Calculations on m-phase ZrO2 (space group P21/c) with 12.5% Ge on the cation sublattice in a clustered, adjacent-site configuration (stress-free, Zr28Ge4O64 cell) with HSE06 on r2SCAN+rVV10 geometries (remark: not checked against measurements; the monoclinic phase is strongly distorted) yield a calculated electronic band gap (counting any defect levels) of 5.19 eV.